Computed values

Calculations on BH2F adsorbed on Rh(111) with RPBE//rev-vdW-DF2 (remark: the same calculation in rev-vdW-DF2 missed its lab check; some starts fell apart, so it may be short-lived) yield an adsorption energy (negative values indicate binding) of 0.03 eV and a formation energy (gas-phase references: BH$_{3}$, HF, H$_{2}$) of -1.29 eV.
With rev-vdW-DF2//r2SCAN+rVV10, we obtain for MeCHO adsorbed on β-Si3N4(0001) with 6.0 F and 6.0 NH per nm² (associative (non-dissociative) adsorption at 0.67 nm⁻²) (remark: not checked against measurements) an E$_{ads}$ (negative for stable adsorption) of -0.45 eV.
Calculations on tricarbonyl(1,3-cyclohexadiene)ruthenium adsorbed on amorphous SiO2 with 4.1 Si-CH3 per nm² (associative (non-dissociative) adsorption at 0.69 nm⁻²) with r2SCAN+rVV10 (remark: not checked against measurements; one small patch, and a learned potential made the glass) yield an E$_{ads}$ (negative for stable adsorption) of -0.60 eV.
With r2SCAN+rVV10, we obtain for SiCl4 adsorbed on hydroxylated monoclinic ZrO2(-111), with 2.3 terminal OH, 2.3 bridging OH and 2.3 H2O per nm² (coverage 0.75 per nm², intact) (remark: not checked against measurements; at best metastable, as a reacted form is lower in r2SCAN+rVV10; a bond of the surface opens) an E$_{ads}$ (negative for stable adsorption) of -1.54 eV.
With RPBE-D3//r2SCAN+rVV10, we obtain for HBr adsorbed on 4H-SiC(0001) with monolayer OH termination of the top Si atoms (associative (non-dissociative) adsorption at 1.02 nm⁻²) (remark: not checked against measurements; an idealized termination) an E$_{ads}$ (negative for stable adsorption) of -0.28 eV.
With r2SCAN+rVV10//rev-vdW-DF2, we obtain for HF adsorbed on the Mo(321) surface precovered with 10.8 × 10^14 F atoms/cm² (lateral cell area: 1.11 nm²) (remark: the same calculation in rev-vdW-DF2 missed its lab check on clean surfaces) an adsorption energy (negative values indicate binding) of -0.34 eV.
With rev-vdW-DF2//r2SCAN+rVV10, we obtain for N$_{2}$-adsorbed hydroxylated m-HfO$_{2}$ (-111) surface, 2.3 bridging and 2.3 terminal OH groups/nm² (associative (non-dissociative) adsorption at 0.76 nm⁻²) (remark: not checked against measurements) an E$_{ads}$ (negative for stable adsorption) of -0.30 eV.
Calculations on hexafluorobutadiene adsorbed on amorphous Al2O3 with 7.2 F per nm² (associative (non-dissociative) adsorption at 0.90 nm⁻²) with r2SCAN+rVV10 (remark: not checked against measurements; one small patch, and a learned potential made the glass; the surface is metastable, as it has a lower form) yield an E$_{ads}$ (negative for stable adsorption) of -0.96 eV.
Calculations on SiH(CH$_{3}$)$_{3}$ adsorbed on the Ir(111) surface precovered with 11.6 × 10^14 F atoms/cm² (lateral cell area: 1.03 nm²) with r2SCAN+rVV10//rev-vdW-DF2 (remark: the same calculation in rev-vdW-DF2 missed its lab check on clean surfaces; an adsorbed state may be short-lived) yield an adsorption energy (negative values indicate binding) of -2.63 eV.
With r2SCAN+rVV10//rev-vdW-DF2, we obtain for Al(Me-amd)(CH3)2 adsorbed on Co(0001) (Me-amd: N,N'-dimethylacetamidinate) (remark: the same calculation in rev-vdW-DF2 missed its lab check) an adsorption energy (negative values indicate binding) of -1.90 eV and a ΔE$_{form}$ (ref. Al(s), CH$_{4}$(g), NH$_{3}$(g), H$_{2}$(g)) of 3.36 eV.
With HSE06-D3//r2SCAN+rVV10, we obtain for atomic H adsorbed on Si0.5Ge0.5(100)-(2×1), with one H on each dimer atom (coverage 0.82 per nm²) (remark: not checked against measurements; one random arrangement of the alloy; a bond of the surface opens) an E$_{ads}$ (negative for stable adsorption) of -1.41 eV and a ΔE$_{ads}$ relative to ½ H$_{2}$(g) of 0.85 eV.
Calculations on Ni(acac)2 adsorbed on Al/Ni-terminated NiAl(110) precovered with 1.2 acac per nm² (1.64 nm² cell, acac: acetylacetonate) with rev-vdW-DF2 (remark: this method missed its lab check on clean surfaces) yield an adsorption energy (negative values indicate binding) of -1.72 eV and a weakening of adsorption relative to the clean surface (positive if weaker) of 0.05 eV.